Q: What does HISS give for tetragonal MgCu$_6$Ge (P4/mmm, no. 123) (remark: doubtful: it relaxed to a cell whose proportions differ from the given one's by over 8%; without LO-TO splitting)?
A: The highest zone-center phonon frequency is 287 cm-1.

Q: What does r²SCAN give for hexagonal Ag$_2$BaGe$_3$ (P6/mmm, no. 191)?
A: The formation energy is -0.14 eV/atom.

Task: estimate the PET-OMat-S (machine-learned potential) result for Mg3Pt2Cd2 (R-3m).
Answer: bulk modulus 79 GPa

Task: estimate the HSE06 result for SnGe2SeTe2 (P-3m1) (+3% biaxial strain in the (11-20) plane, other dimensions held).
Answer: calculated band gap 0.20 eV

Q: What does r²SCAN+rVV10 give for VZnHgGa (Amm2) (remark: doubtful: it includes the strain energy of another functional's geometry)?
A: The energy relative to the Pmmm order is 3.647 meV/atom.

Q: What does GGA-PBEsol give for tetragonal MoNb$_4$Ta$_4$ (I4/mmm, no. 139)?
A: The density of states within about 0.2 eV of the Fermi level is 1.183 states/eV per atom.

Q: What does GGA-PBEsol give for RuIr3Co4 (C2/m) (spins parallel) (remark: doubtful)?
A: The net magnetic moment is 0.65 μB/atom.

Task: estimate the LAK result for delafossite CuYO$_2$ (R-3m, no. 166) (+3% (0001) biaxial strain).
Answer: calculated smallest direct gap 2.953 eV

Task: estimate the SevenNet-0 (machine-learned potential) result for tetragonal CoRuSc$_4$ (P4/mmm, no. 123).
Answer: formation energy -0.40 eV/atom

Task: estimate the r²SCAN result for tetragonal ZnAuRhTa (I-4m2, no. 119).
Answer: density 14.71 g/cm³, mean distance to the nearest neighbour 2.785 Å, lattice constant a 3.977 Å, lattice constant c 7.798 Å and mean distance from the Au site to its 12 nearest neighbours 2.794 Å

Task: estimate the r²SCAN result for orthorhombic Sc$_6$S$_2$OSe$_6$ (Imm2, no. 44) (remark: doubtful).
Answer: mean electron effective mass 1.52 m_e

Q: What does PET-OMat-S (machine-learned potential) give for NbPt2 (Fd-3m) (remark: without LO-TO splitting)?
A: The highest zone-center phonon frequency is 288 cm-1.

Q: What does r²SCAN give for monoclinic CaSrO$_4$ (C2, no. 5)?
A: The formation energy is -2.16 eV/atom.

Task: estimate the GGA-PBEsol result for trigonal RuZr$_2$Hf$_3$N$_6$ (P3m1, no. 156).
Answer: formation energy -1.37 eV/atom

Q: What does rev-vdW-DF2 give for NbSiSe (P4/nmm)?
A: The calculated band gap is 0.00 eV.

Q: What does PET-OMAD-S (machine-learned potential) give for monoclinic InYC$_3$N$_6$ (Cm, no. 8)?
A: The bulk modulus is 98 GPa.